With HSE06, we obtain for C$_\text{O}$ in ordered Hf$_{0.5}$Zr$_{0.5}$O$_2$ in Pc (at an O site coordinated by 2 Hf and 2 Zr (mean distance 2.19 Å), magnetic moment 1 μB in charge state +3 and 0 μB in charge state +2) (remark: it has rearranged away from the named sites) a trap level E$_t$ − E$_v$ (2+/3+) of 2.96 eV and a trap depth E$_c$ − E$_t$ (2+/3+) of 2.66 eV.
Calculations on N on Se's site in MgZn3Se4 in P-43m (an ordered alloy) with HSE06 (remark: a lower state may be missing; a charge may not be stable; the host's gap may be too narrow; not checked against measurements) yield a trap level E$_t$ − E$_v$ (0/1+) of 0.15 eV, a trap depth E$_c$ − E$_t$ (0/1+) of 2.49 eV, a trap level E$_t$ − E$_v$ (1-/0) of 0.17 eV and a trap depth E$_c$ − E$_t$ (1-/0) of 2.47 eV.
Calculations on N$_\text{C}$-Be$_\text{Si}$ in 4H-CSi in P6$_3$mc (ground-state structure at each charge state q) with r2SCAN (remark: not checked against measurements) yield a trap level E$_t$ − E$_v$ (1-/0) of 0.29 eV, a pressure coefficient of the energy separation from the VBM up to the (0/-1) level of 1 meV/GPa and a shift per unit pressure of the (0/-1) trap depth measured from the conduction band edge, E$_C$ − E$_T$ of 1 meV/GPa.
Calculations on C$_\text{O}$-C$_\text{Al}$ in sapphire (Al$_2$O$_3$) (ground-state structure at each charge state q) with DD-r2SCAN (remark: not checked against measurements) yield a trap level E$_t$ − E$_v$ (1-/0) of 4.72 eV, a pressure coefficient of the energy separation from the VBM up to the (0/-1) level of 2 meV/GPa and a shift per unit pressure of the (0/-1) trap depth measured from the conduction band edge, E$_C$ − E$_T$ of 49 meV/GPa.
With DD-RSH-CAM, we obtain for Ir$_\text{Hf}$ in tetragonal HfO$_2$ in P4$_2$/nmc (remark: spin-orbit coupling matters here, and is left out; less sure for a partly filled d or f shell) a trap level E$_t$ − E$_v$ (0/1+) of 2.63 eV, a trap depth E$_c$ − E$_t$ (0/1+) of 4.72 eV, a trap level E$_t$ − E$_v$ (1-/0) of 3.65 eV, a trap depth E$_c$ − E$_t$ (1-/0) of 3.69 eV, a trap level E$_t$ − E$_v$ (3-/1-) of 4.39 eV and a trap depth E$_c$ − E$_t$ (3-/1-) of 2.96 eV.
Calculations on Mg$_\text{Si}$-Hf$_\text{Si}$ in β-N$_4$Si$_3$ (total spin moment of 1 μB in the +1 charge state and 0 μB in the 0 charge state, with a metastable structure in the 0 charge state) with r2SCAN (remark: one charge would lose its carrier to a band; depends on the cell's size; this method missed its lab check) yield a trap level E$_t$ − E$_v$ (0/1+) of -0.10 eV and a trap depth E$_c$ − E$_t$ (0/1+) of 5.09 eV.